He–Os pair (neutral atoms, isolated), lowest electronic state found, relative to the separated-atom limit
functional: scalar-relativistic Hartree-Fock
remark: not checked against measurements
interaction energy (0.1 Å apart): 9338.6 eV
interaction energy (0.125 Å apart): 6376.6 eV
interaction energy (0.15 Å apart): 4549.1 eV
interaction energy (0.2 Å apart): 2517.2 eV
interaction energy (0.25 Å apart): 1530.2 eV
interaction energy (0.3 Å apart): 1002.5 eV

Kr–Sb pair (neutral atoms, isolated), lowest electronic state found, relative to the separated-atom limit
functional: scalar-relativistic CCSD(T)
remark: not checked against measurements
interaction energy (2.6 Å apart): 1.742 eV
interaction energy (2.8 Å apart): 0.996 eV
interaction energy (3 Å apart): 0.558 eV
interaction energy (3.25 Å apart): 0.259 eV
interaction energy (3.5 Å apart): 0.110 eV
interaction energy (3.75 Å apart): 0.038 eV

N–Mg pair (neutral atoms, isolated), lowest electronic state found, relative to the separated-atom limit
functional: scalar-relativistic PBE0
remark: not checked against measurements
interaction energy (1.3 Å apart): 6.780 eV
interaction energy (1.4 Å apart): 3.780 eV
interaction energy (1.5 Å apart): 1.810 eV
interaction energy (1.6 Å apart): 0.631 eV
interaction energy (1.8 Å apart): -0.448 eV
interaction energy (2 Å apart): -0.856 eV

C–Au pair (neutral atoms, isolated), lowest electronic state found, relative to the separated-atom limit
functional: scalar-relativistic CCSD(T)
remark: not checked against measurements
interaction energy (1.1 Å apart): 26.36 eV
interaction energy (1.2 Å apart): 14.37 eV
interaction energy (1.3 Å apart): 6.994 eV
interaction energy (1.4 Å apart): 2.494 eV
interaction energy (1.5 Å apart): -0.172 eV
interaction energy (1.6 Å apart): -1.674 eV

Mg–Br pair (neutral atoms, isolated), lowest electronic state found, relative to the separated-atom limit
functional: scalar-relativistic r²SCAN
remark: not checked against measurements
interaction energy (0.5 Å apart): 868.0 eV
interaction energy (0.7 Å apart): 295.8 eV
interaction energy (0.8 Å apart): 178.8 eV
interaction energy (0.9 Å apart): 113.8 eV
interaction energy (1 Å apart): 75.69 eV
interaction energy (1.1 Å apart): 51.85 eV

an isolated pair of neutral Ar and Zn atoms, lowest electronic state found, relative to the separate atoms
functional: scalar-relativistic r²SCAN
remark: not checked against measurements
interaction energy (3 Å apart): 0.128 eV
interaction energy (3.25 Å apart): 0.056 eV
interaction energy (3.5 Å apart): 0.022 eV

Xe–Pb pair (neutral atoms, isolated), lowest electronic state found, relative to the separated-atom limit
functional: scalar-relativistic PBE0
remark: not checked against measurements; lacks spin-orbit coupling, which matters here
interaction energy (1.2 Å apart): 169.6 eV
interaction energy (1.3 Å apart): 115.2 eV
interaction energy (1.4 Å apart): 79.65 eV
interaction energy (1.5 Å apart): 55.79 eV
interaction energy (1.6 Å apart): 39.41 eV
interaction energy (1.8 Å apart): 19.88 eV

an isolated pair of neutral Al and Ca atoms, lowest electronic state found, relative to the separate atoms
functional: scalar-relativistic Hartree-Fock
remark: not checked against measurements
interaction energy (0.45 Å apart): 860.6 eV
interaction energy (0.5 Å apart): 637.1 eV
interaction energy (0.6 Å apart): 376.6 eV
interaction energy (0.7 Å apart): 243.5 eV
interaction energy (0.8 Å apart): 167.7 eV
interaction energy (0.9 Å apart): 118.9 eV

Sc–Ga pair (neutral atoms, isolated), lowest electronic state found, relative to the separated-atom limit
functional: scalar-relativistic MP2
remark: not checked against measurements
interaction energy (1.1 Å apart): 63.11 eV
interaction energy (1.2 Å apart): 41.09 eV
interaction energy (1.3 Å apart): 26.96 eV
interaction energy (1.4 Å apart): 17.83 eV
interaction energy (1.5 Å apart): 11.86 eV
interaction energy (1.6 Å apart): 7.881 eV

an isolated pair of neutral Be and I atoms, lowest electronic state found, relative to the separate atoms
functional: scalar-relativistic Hartree-Fock
remark: not checked against measurements
interaction energy (0.45 Å apart): 655.3 eV
interaction energy (0.5 Å apart): 499.2 eV
interaction energy (0.6 Å apart): 296.6 eV
interaction energy (0.7 Å apart): 181.6 eV
interaction energy (0.8 Å apart): 116.1 eV
interaction energy (0.9 Å apart): 77.24 eV

an isolated pair of neutral N and Ba atoms, lowest electronic state found, relative to the separate atoms
functional: scalar-relativistic PBE0
remark: not checked against measurements
interaction energy (1.1 Å apart): 37.99 eV
interaction energy (1.2 Å apart): 21.37 eV
interaction energy (1.3 Å apart): 11.27 eV
interaction energy (1.4 Å apart): 5.223 eV
interaction energy (1.5 Å apart): 1.628 eV
interaction energy (1.6 Å apart): -0.501 eV

Se–Rh pair (neutral atoms, isolated), lowest electronic state found, relative to the separated-atom limit
functional: scalar-relativistic LDA
remark: not checked against measurements
interaction energy (1.3 Å apart): 35.83 eV
interaction energy (1.4 Å apart): 19.94 eV
interaction energy (1.5 Å apart): 9.952 eV
interaction energy (1.6 Å apart): 3.688 eV
interaction energy (1.8 Å apart): -2.535 eV
interaction energy (2 Å apart): -4.709 eV

As–W pair (neutral atoms, isolated), lowest electronic state found, relative to the separated-atom limit
functional: scalar-relativistic CCSD(T)
remark: not checked against measurements; lacks spin-orbit coupling, which matters here; less sure, as one determinant describes the pair poorly
interaction energy (1.2 Å apart): 75.84 eV

Ni–Y pair (neutral atoms, isolated), lowest electronic state found, relative to the separated-atom limit
functional: scalar-relativistic Hartree-Fock
remark: not checked against measurements
interaction energy (2 Å apart): 3.411 eV

Rb–Bi pair (neutral atoms, isolated), lowest electronic state found, relative to the separated-atom limit
functional: scalar-relativistic PBE0
remark: not checked against measurements; lacks spin-orbit coupling, which matters here
interaction energy (3 Å apart): -0.694 eV

an isolated pair of neutral Pd and Re atoms, lowest electronic state found, relative to the separate atoms
functional: scalar-relativistic MP2
remark: not checked against measurements; lacks spin-orbit coupling, which matters here
interaction energy (2.2 Å apart): -1.214 eV